With HSE06-D3(BJ)//r2SCAN+rVV10, we obtain for the reaction Ru(PhEt)(Et-chd) → RuC16H22(H)* (in which its Ru-C bond parts, with what it took from the surface in brackets; Ru(PhEt)(Et-chd) = (1-ethyl-1,4-cyclohexadiene)(ethylbenzene)ruthenium) on α-cristobalite SiO2(101) surface with 4.9 Si-H groups per nm² (slab cell with a surface area of 1.63 nm²) (remark: not checked against measurements) a reaction energy to the adsorbed products, relative to the separated reactants of -0.53 eV. With r2SCAN+rVV10, we obtain for the reaction O-H* + HfCp(NMe2)3 → O-Hf(C5H5)(NMe2)2* + HNMe2 (HfCp(NMe2)3 = (cyclopentadienyl)tris(dimethylamido)hafnium) at a full inhibitor layer of 1-hexyne (bound by BuCCH + OH* → C6H9* + H2O; 5.0 per nm²) on amorphous HfO2 with 6.7 OH per nm² (1.19 nm² cell) (remark: not checked against measurements; from a constrained structure, not a true saddle; one patch of a glass that a learned potential made) an E_TS − E(separated reactants) of 7.00 eV, an activation barrier relative to the adsorbed state of 7.81 eV and a transition-state energy difference between the inhibited and uninhibited surfaces (inhibited − uninhibited, each at its best site) of 8.73 eV.